## clean (110) surface of tungsten, surface W atom (bonded to 10 W, and to 5 C of the adsorbate; 0.3 Å above the adsorbate-free surface's top heavy atom) beside the adsorbed product of the step C5H5* → C5H4* + H* (earlier: Cp is adsorbed alone), areal coverage of 0.88 per square nanometer
r2SCAN+rVV10 results
remark: the product may have lower forms
d$_{min}$(W–W): 2.78 Å
maximum bond distance r$_{max}$(W–W): 3.32 Å
min. W-C bond length (C in adsorbate): 2.30 Å
maximum W–C bond distance to the adsorbate: 2.37 Å